DFT results

Within DFT (r2SCAN), a Zn atom (bonded to 4 O; 3.50 Å from the defect) (the higher in shift of 2 such) at interstitial H (charge -1; as H on metal; nearest metals In at 1.8 Å, In at 2.5 Å, In at 2.9 Å, In at 3.2 Å and Zn at 3.3 Å) in amorphous In-Ga-Zn oxide (In:Ga:Zn = 2:1:3) (remark: not checked against measurements; a learned potential made the glass; usually not the lowest form at this charge; without the cell's charged background, about 0.2 eV higher per unit of positive charge; with the core hole its sign may differ) is found to have an initial-state ΔBE(Zn 1s) vs. the Zn mean in the defect-free film of 0.14 eV and an initial-state Zn 1s core-level shift (CLS) from the same atom's binding energy in the pristine structure of 0.01 eV.
Within DFT (LDA), perovskite-phase SrTiO3 with Hf occupying 1 of the Ti sites in 4 formula units ((110) film commensurately strained to SrRuO3, P1 symmetry, pseudocubic coordinates with a ≤ b) (remark: the same calculation in PBEsol on the r2SCAN+rVV10 structure missed its lab check; for one orientation of the dopants) is found to have a clamped-ion permittivity ε_∞,a of 5.69, an ε_∞ along b of 5.74 and a high-frequency dielectric constant along c of 5.73.
the gas-phase dissociative ionization e⁻ + GaMe3(NH3) → GaMe3⁺ + NH3 + 2 e⁻ was studied in ωB97M-V//ωB97X-D3(BJ) (remark: not checked against measurements), where its 0 K thermochemical threshold energy equals 9.23 eV.
Within optB88-vdW//PBE0-D3(BJ), the gas-phase reaction Al(Me-amd)(CH3)2 → Al(CH3)2 + Me-amd (Me-amd: N,N'-dimethylacetamidinate) (remark: not checked against measurements) is found to have an enthalpy of reaction at 298 K of 469.1 kJ/mol.
Within r2SCAN with HSE06 band edges, zirconium on the yttrium site (Zr_Y) in rhombohedral yttrium oxyfluoride in R-3m, #166 (remark: this method missed its lab check on levels) is found to have an E_ZPL (hole capture, initial charge 0) of 5.52 eV, a lattice relaxation energy for hole capture by the 0 charge state of 1.23 eV, an average phonon energy for hole capture in charge state 0 of 63 meV, a Huang–Rhys factor S (lower bound, hole capture, q = 0) of 19.5, a classical activation barrier to radiationless hole capture at a centre of charge 0 of 3.73 eV and a full width at half maximum of the emission band at 300 K for hole capture at charge 0 of 0.72 eV.
Au on Si's site next to N on Si's site in diamond cubic Si in Fd-3m (charge 0, spin 1, about C3v symmetry, nucleus: Si with 4 Si at 2.35 to 2.36 Å, 7.7 Å from the atom with the most spin, mean of 6 alike) was studied in PBEsol on HSE06 geometries (remark: the ground state is unsure), where its spin density integrated over the atom's Voronoi cell equals 0.018 electrons.
Within transition-state theory on ωB97M-V//r2SCAN+rVV10, the reaction OH* + aniline → NHPh* + H2O on hydroxylated m-ZrO2(-111), bridging OH coverage 4.5 nm⁻² (1.33 nm² supercell, gas pressure 10 Pa) (remark: r2SCAN+rVV10 missed its lab check on sticking probabilities) is found to have a common logarithm of the rate coefficient for the reverse process (per second) at 250 °C of 12.8 and a base-10 logarithm of the reactive sticking coefficient, 250 °C of -0.9.
CH3NC(CH3)NCH2/RhAl(110) with mixed Al/Rh termination was studied in RPBE//rev-vdW-DF2 (remark: the same calculation in rev-vdW-DF2 missed its lab check on binding energies), where its harmonic-oscillator adsorption free energy at 10 Pa, 200 °C equals 0.37 eV, its harmonic-oscillator adsorption free energy at 10 Pa, 300 °C equals 0.67 eV and its harmonic-oscillator adsorption free energy at 10 Pa, 400 °C equals 0.97 eV.
Within ωB97X-D3(BJ), gaseous InMe3(OH2) (name: aquatrimethylindium) is found to have a charge on the In atom from Hirshfeld population analysis (HPA) of 0.51 e, a least positive Hirshfeld charge on one methyl ligand of -0.23 e, a highest Hirshfeld charge on any one methyl ligand of -0.21 e and a Hirshfeld charge on the aqua ligand of 0.17 e.
An interstitial sulfur atom (S_i) in titanium disilicide in Fddd, #70 (a shortest, b intermediate, c longest) was studied in LAK + defect scattering theory (remark: not checked against measurements; a host atom left its site as it relaxed), where its direction-averaged residual resistivity per atomic percent in the dilute limit equals 15.3 μΩ cm per at.%.
Within ωB97M-V//r2SCAN+rVV10 with a CCSD(T) cluster correction, the etch step (*N)SiF3 + H2O(g) + H2O(g) → *NH + H2O(g) + SiF3(OH)(g) (H2O breaking the last Si-N back bond, with a second H2O as the proton's relay; once the site has reacted with 2 HF; the site also has a dative bond) on β-Si3N4(0001) with 6.0 NH2 and 6.0 NH per nm² (1.50 nm² cell) (remark: r2SCAN+rVV10 missed its lab check on barriers; a higher saddle may lie on the way; other bonds change too; the by-product is still bonded; the reference surface relaxed to a lower form) is found to have a reverse barrier from the adsorbed products of 1.75 eV and an overall barrier height with desorption, max(E_j − E_i) for state j after state i of 1.28 eV.
Within rev-vdW-DF2, ring-opening reaction of cyclo[C(CH2CH3)(O)CHCHCHCH]* to adsorbed CH3CH2C(O)CHCHCHCH over Ni(111) is found to have a length of the breaking C-C bond at the TS of 1.99 Å, an imaginary frequency of the transition state (magnitude, rigid slab) of 273 cm^-1, a q_Bader(ads) at the TS of -0.87 e and a ZPE correction to E_a,fwd of -0.07 eV.